OsNaOCl₄ [#12] by r2SCAN+rVV10 => mdh* 4.7 m₀, VB effective density of states at 300 K 2.6e+20 per cm³, energy separation to the next valence band of the same spin 0.02 eV
ZrAsP [#62] by DFT-r2SCAN => electric field gradient Vzz at Zr 1.51 ×10²¹ V/m², EFG asymmetry (Zr) 0.25, magnitude of the Zr quadrupole coupling constant 6.44 MHz, highest Zr NQR frequency 1.91 MHz, electric field gradient Vzz at As -23.1 ×10²¹ V/m², EFG asymmetry (As) 0.10